DFT results

We ran DD-r2SCAN on boron at an interstitial site in low quartz (silicon(IV) oxide) (net spin 1 μB at charge +2 and 0 μB at charge +1, in a metastable form at charge +2) (remark: one charge is never the lowest (negative U)) and found that its mass-weighted displacement ΔQ between the charge states (+2/+1) is 4.00 amu^½ Å and its largest displacement of an atom between the charge states (+2/+1) is 0.31 Å.

When the complex formed by hydrogen at an interstitial site and interstitial oxygen in baddeleyite-type hafnium(IV) oxide (net spin 1 μB at charge -2 and 0 μB at charge -3, in a metastable form at charge -2) is calculated with DD-r2SCAN (remark: one charge is never the lowest (negative U); the pair isn't bound at some charges), the mass-weighted displacement ΔQ between the charge states (-2/-3) is 3.05 amu^½ Å and the largest displacement of an atom between the charge states (-2/-3) is 0.40 Å.

We ran HISS on the complex formed by a substitutional hafnium impurity at the indium site and a missing gallium atom in InGaZnO4 (indium gallium zinc oxide) (P2/m) (with its cations ordered, on the In site with 6 O neighbours at a mean 2.19 Å, net spin 2 μB at charge 0 and 1 μB at charge -1) (remark: one charge is never the lowest (negative U)) and found that its mass-weighted displacement ΔQ between the charge states (0/-1) is 3.71 amu^½ Å and its largest displacement of an atom between the charge states (0/-1) is 0.26 Å.

When a substitutional sulfur impurity at the oxygen site in hexagonal germanium(IV) oxide (net spin 1 μB at charge +1 and 0 μB at charge 0) is calculated with HISS (remark: the same atoms are lower as another defect), the mass-weighted displacement ΔQ between the charge states (+1/0) is 2.56 amu^½ Å and the largest displacement of an atom between the charge states (+1/0) is 0.15 Å.

When Pd on Zr's site in monoclinic ZrO2 (P21/c) (net spin 1 μB at charge -1 and 0 μB at charge -2, in a metastable form at charge -2) is calculated with HSE06, the mass-weighted displacement ΔQ between the charge states (-1/-2) is 2.15 amu^½ Å and the largest displacement of an atom between the charge states (-1/-2) is 0.28 Å.

We ran r²SCAN on the complex formed by a substitutional scandium impurity at the aluminum site and hydrogen at an interstitial site in w-aluminium nitride (net spin 0 μB at charge +1 and 1 μB at charge 0, in a metastable form at charge +1) (remark: one charge is never the lowest (negative U)) and found that its mass-weighted displacement ΔQ between the charge states (+1/0) is 2.43 amu^½ Å and its largest displacement of an atom between the charge states (+1/0) is 1.04 Å.

We ran HSE06 on interstitial C near the interface of nitrided SiO2 on the polar faces of 4H-SiC (0.6 Å into the amorphous SiO2 from interface 2, the C face, (000-1), of 4H-SiC against nitrided SiO2, bonded to 1 N + 1 O + 1 Si at charge +2, bonded to 1 N + 1 O + 2 Si at charge -2) (remark: one site in one model; one charge is only metastable; includes a wider rearrangement of the stack; this method missed its lab check; includes rebonding) and found that its mass-weighted displacement ΔQ between the charge states (+2/0) is 16.3 amu^½ Å.

When a Ga vacancy near the SiO2 interface on both polar faces of Al0.25Ga0.75N (0.8 Å into the Al0.25Ga0.75N from interface 1, the metal face, (0001), of Al0.25Ga0.75N against SiO2, at a site bonded to 3 N + 1 O) is calculated with HSE06 (remark: one site in one model; includes a wider rearrangement of the stack; this method missed its lab check; includes rebonding), the mass-weighted displacement ΔQ between the charge states (+1/-2) is 24.6 amu^½ Å.

When the complex formed by a substitutional vanadium impurity at the silicon site and hydrogen at an interstitial site in 4H-carborundum (P6_3mc) (on the quasi-cubic site of Si, net spin 1 μB at charge +1 and 2 μB at charge 0) is calculated with DD-r2SCAN, the mass-weighted displacement ΔQ between the charge states (+1/0) is 2.08 amu^½ Å and the largest displacement of an atom between the charge states (+1/0) is 0.32 Å.

When an aluminum-vacancy complex in cubic diamond (carbon) (net spin 2 μB at charge -1 and 1 μB at charge -2) is calculated with DD-r2SCAN, the mass-weighted displacement ΔQ between the charge states (-1/-2) is 0.60 amu^½ Å and the largest displacement of an atom between the charge states (-1/-2) is 0.10 Å.

When a substitutional gold impurity at the aluminum site in alpha-aluminum(III) oxide (net spin 1 μB at charge +1 and 2 μB at charge 0) is calculated with HISS, the mass-weighted displacement ΔQ between the charge states (+1/0) is 1.84 amu^½ Å and the largest displacement of an atom between the charge states (+1/0) is 0.13 Å.

When the complex formed by substitutional platinum and fluorine at an interstitial site in diamond cubic elemental silicon (net spin 0 μB at charge +1 and 1 μB at charge 0, in a metastable form at charge +1) is calculated with HISS, the mass-weighted displacement ΔQ between the charge states (+1/0) is 1.60 amu^½ Å and the largest displacement of an atom between the charge states (+1/0) is 0.10 Å.

When interstitial O near the interface of amorphous Al2O3 on amorphous SiO2 (2.6 Å into the amorphous Al2O3 from interface 1, bonded to 1 Al + 1 Si at charge +1, bonded to 1 Al + 1 Si at charge -2) is calculated with HSE06 (remark: one site in one model; a metastable level; the glass itself may hold the carrier; includes a wider rearrangement of the stack; the defect moves or rebonds away from this site; not converged with the cell's size; its depth differs with its charge; this method missed its lab check; includes rebonding), the mass-weighted displacement ΔQ between the charge states (0/-1) is 26.9 amu^½ Å.

We ran DD-r2SCAN on a substitutional tin impurity at the lanthanum site in A-lanthanum sesquioxide (net spin 1 μB at charge -2 and 0 μB at charge -3) (remark: one charge is never the lowest (negative U); the same atoms are lower as another defect) and found that its mass-weighted displacement ΔQ between the charge states (-2/-3) is 4.01 amu^½ Å and its largest displacement of an atom between the charge states (-2/-3) is 0.23 Å.

We ran HSE06 on Si on Hf's site near the interface of monoclinic HfO2(001) on amorphous SiO2 (1.3 Å into the monoclinic HfO2 from interface 1, at a site bonded to 7 O) (remark: one site in one model; a metastable level; involves a charge at which the stack's own anions bond to each other; this method missed its lab check; includes rebonding) and found that its mass-weighted displacement ΔQ between the charge states (+2/+1) is 11.5 amu^½ Å.

We ran HSE06 on the complex formed by a single vacancy and lithium at an interstitial site in diamond-cubic germanium (Fd-3m) (net spin 2 μB at charge -1 and 1 μB at charge -2) (remark: the spin is unsure; less sure for a partly filled level; depends on the cell's size) and found that its mass-weighted displacement ΔQ between the charge states (-1/-2) is 1.32 amu^½ Å and its largest displacement of an atom between the charge states (-1/-2) is 0.07 Å.

When F on O's site next to a vacancy of In in bixbyite In2O3 (Ia-3) (on the In site with 6 O neighbours at a mean 2.19 Å, net spin 1 μB at charge -1 and 0 μB at charge -2) is calculated with HSE06 (remark: one charge is never the lowest (negative U)), the mass-weighted displacement ΔQ between the charge states (-1/-2) is 3.20 amu^½ Å and the largest displacement of an atom between the charge states (-1/-2) is 0.17 Å.

When a missing scandium atom in cubic scandium sesquioxide (Ia-3) (on the Sc site with 6 O neighbours at a mean 2.12 Å, net spin 0 μB at charge +1 and 1 μB at charge 0) is calculated with DD-r2SCAN (remark: the spin is unsure; may be a broken-symmetry spin state), the mass-weighted displacement ΔQ between the charge states (+1/0) is 2.07 amu^½ Å and the largest displacement of an atom between the charge states (+1/0) is 0.18 Å.

When a missing titanium atom in rutile titanium(IV) oxide (P4_2/mnm) (net spin 1 μB at charge -3 and 0 μB at charge -4) is calculated with HISS (remark: one charge is never the lowest (negative U); depends on the cell's size), the mass-weighted displacement ΔQ between the charge states (-3/-4) is 2.89 amu^½ Å and the largest displacement of an atom between the charge states (-3/-4) is 0.26 Å.

We ran HISS on a substitutional bismuth impurity at the yttrium site in cubic yttrium sesquioxide (on the Y site with 6 O neighbours at a mean 2.28 Å, net spin 0 μB at charge -2 and 1 μB at charge -3, in a metastable form at charge -3) (remark: one charge is never the lowest (negative U)) and found that its mass-weighted displacement ΔQ between the charge states (-2/-3) is 5.02 amu^½ Å and its largest displacement of an atom between the charge states (-2/-3) is 0.41 Å.

When the complex formed by a substitutional aluminum impurity at the silicon site and a silicon antisite on the nitrogen site in beta-trisilicon tetranitride (on the N site with 3 Si neighbours at a mean 1.73 Å, net spin 1 μB at charge +3 and 0 μB at charge +2, in a metastable form at charge +3) is calculated with HSE06 (remark: it has rearranged away from the named sites; one charge is never the lowest (negative U)), the mass-weighted displacement ΔQ between the charge states (+3/+2) is 1.43 amu^½ Å and the largest displacement of an atom between the charge states (+3/+2) is 0.12 Å.

We ran HSE06 on O_i near the SiO2/GaN(1-100) interface (0.5 Å into the amorphous SiO2 from interface 1, bonded to 2 Si at charge 0, bonded to 2 Si at charge -2) (remark: one site in one model; a metastable level; the defect moves or rebonds away from this site; not converged with the cell's size; this method missed its lab check; includes rebonding) and found that its mass-weighted displacement ΔQ between the charge states (-1/-2) is 7.8 amu^½ Å.

We ran HSE06 on interstitial oxygen near the interface of SiO2 on (001) Si under a biaxial tension of 1.5% (5.1 Å into the amorphous SiO2 from interface 2, bonded to 1 O + 1 Si at charge 0, bonded to 2 Si at charge -2) (remark: one site in one model; the defect moves or rebonds away from this site; its depth differs with its charge; this method missed its lab check; includes rebonding) and found that its mass-weighted displacement ΔQ between the charge states (0/-1) is 15.2 amu^½ Å.

When the complex formed by a substitutional carbon impurity at the oxygen site and a missing oxygen atom in monoclinic gallium sesquioxide (on the O site with 3 Ga neighbours at a mean 1.91 Å and the O site with 4 Ga neighbours at a mean 2.01 Å, net spin 1 μB at charge -1 and 0 μB at charge -2, in a metastable form at charge -2) is calculated with HISS (remark: one charge is never the lowest (negative U)), the mass-weighted displacement ΔQ between the charge states (-1/-2) is 3.22 amu^½ Å and the largest displacement of an atom between the charge states (-1/-2) is 0.32 Å.